Compound, Case, Functional, Remark, Result
gaseous GaMe(NH2), name: amido(methyl)gallium, binary-encounter-Bethe (BEB) theory on G0W0 levels//ωB97X-D3(BJ), this method missed its lab check, maximum total EI cross section 9.61 Å²
gaseous AsOF, name: fluorooxoarsenic, binary-encounter-Bethe (BEB) theory on Hartree-Fock orbitals with an ωB97M-V threshold, this method missed its lab check, maximum total EI cross section 5.28 Å²
gaseous Al(SiCl3)Cl2, name: dichloro(trichlorosilyl)aluminium, binary-encounter-Bethe (BEB) theory on Hartree-Fock orbitals with an ωB97M-V threshold, this method missed its lab check, maximum total EI cross section 19.7 Å²
gaseous In(OSiH3), name: (siloxo)indium, binary-encounter-Bethe (BEB) theory on G0W0 levels//ωB97X-D3(BJ), this method missed its lab check, maximum total EI cross section 10.6 Å²
gaseous P(OMe)3, name: trimethoxyphosphine, binary-encounter-Bethe (BEB) theory on G0W0 levels//ωB97X-D3(BJ), this method missed its lab check, maximum total EI cross section 17.4 Å²
gaseous IrCp(vtms)(CO), name: carbonyl(cyclopentadienyl)(vinyltrimethylsilane)iridium, binary-encounter-Bethe (BEB) theory on Hartree-Fock orbitals with an ωB97M-V threshold, not checked against measurements, maximum total EI cross section 35.1 Å²; electron energy E_max at peak ionization cross section 76 eV
gaseous AlMe(NEt2), name: (diethylamido)(methyl)aluminium, binary-encounter-Bethe (BEB) theory on G0W0 levels//ωB97X-D3(BJ), this method missed its lab check, maximum total EI cross section 21.4 Å²
gaseous WMe3, name: trimethyltungsten, binary-encounter-Bethe (BEB) theory on G0W0 levels//ωB97X-D3(BJ), not checked against measurements, maximum total EI cross section 17.4 Å²; electron energy E_max at peak ionization cross section 66 eV
gaseous MoCp2Cl2, name: dichlorobis(cyclopentadienyl)molybdenum, binary-encounter-Bethe (BEB) theory on G0W0 levels//ωB97X-D3(BJ), not checked against measurements, maximum total EI cross section 38.1 Å²; electron energy E_max at peak ionization cross section 68 eV
gaseous MeCpH, name: 1-methylcyclopentadiene, binary-encounter-Bethe (BEB) theory on G0W0 levels//ωB97X-D3(BJ), this method missed its lab check, maximum total EI cross section 15.5 Å²
gaseous Cr(C2Me2)(CO)4, name: (2-butyne)tetracarbonylchromium, binary-encounter-Bethe (BEB) theory on G0W0 levels//ωB97X-D3(BJ), not checked against measurements, maximum total EI cross section 26.5 Å²; electron energy E_max at peak ionization cross section 86 eV
gaseous Si(nPr)Cl2, name: dichloro(propyl)silicon, binary-encounter-Bethe (BEB) theory on G0W0 levels//ωB97X-D3(BJ), this method missed its lab check, maximum total EI cross section 18.8 Å²
gaseous CdF2, name: cadmium difluoride, binary-encounter-Bethe (BEB) theory on G0W0 levels//ωB97X-D3(BJ), this method missed its lab check, maximum total EI cross section 6.90 Å²
gaseous CoCp(py), name: (cyclopentadienyl)(pyridine)cobalt, binary-encounter-Bethe (BEB) theory on Hartree-Fock orbitals with an ωB97M-V threshold, not checked against measurements, maximum total EI cross section 26.4 Å²; electron energy E_max at peak ionization cross section 82 eV
gaseous Co(MeCp)(CO), name: carbonyl(methylcyclopentadienyl)cobalt, binary-encounter-Bethe (BEB) theory on G0W0 levels//ωB97X-D3(BJ), not checked against measurements, maximum total EI cross section 21.8 Å²; electron energy E_max at peak ionization cross section 84 eV
gaseous Ir(PMe3), name: (trimethylphosphine)iridium, binary-encounter-Bethe (BEB) theory on G0W0 levels//ωB97X-D3(BJ), not checked against measurements, maximum total EI cross section 24.0 Å²; electron energy E_max at peak ionization cross section 64 eV
gaseous AsH2(hmds), name: (bis(trimethylsilyl)amino)arsine, binary-encounter-Bethe (BEB) theory on G0W0 levels//ωB97X-D3(BJ), this method missed its lab check, maximum total EI cross section 33.5 Å²
gaseous GaMe2(NH3), name: amminedimethylgallium, binary-encounter-Bethe (BEB) theory on G0W0 levels//ωB97X-D3(BJ), this method missed its lab check, maximum total EI cross section 14.2 Å²
gaseous Ru(PH3), name: (phosphine)ruthenium, binary-encounter-Bethe (BEB) theory on G0W0 levels//ωB97X-D3(BJ), "not checked against measurements; a species has a lower, rearranged form", maximum total EI cross section 14.3 Å²; electron energy E_max at peak ionization cross section 60 eV
gaseous SnH2(NH2)2, name: diamidodihydridotin, binary-encounter-Bethe (BEB) theory on G0W0 levels//ωB97X-D3(BJ), this method missed its lab check, maximum total EI cross section 10.5 Å²
gaseous GeCl(OMe), name: chloro(methoxo)germanium, binary-encounter-Bethe (BEB) theory on Hartree-Fock orbitals with an ωB97M-V threshold, this method missed its lab check, maximum total EI cross section 10.5 Å²
gaseous V(NtBu)Cl3, name: (tert-butylimido)trichlorovanadium, binary-encounter-Bethe (BEB) theory on G0W0 levels//ωB97X-D3(BJ), not checked against measurements, maximum total EI cross section 26.7 Å²; electron energy E_max at peak ionization cross section 74 eV
gaseous AlH, name: aluminium monohydride, binary-encounter-Bethe (BEB) theory on Hartree-Fock orbitals with an ωB97M-V threshold, this method missed its lab check, maximum total EI cross section 4.96 Å²
gaseous Cu(NHMe), name: (methylamido)copper, binary-encounter-Bethe (BEB) theory on G0W0 levels//ωB97X-D3(BJ), not checked against measurements, maximum total EI cross section 10.3 Å²; electron energy E_max at peak ionization cross section 90 eV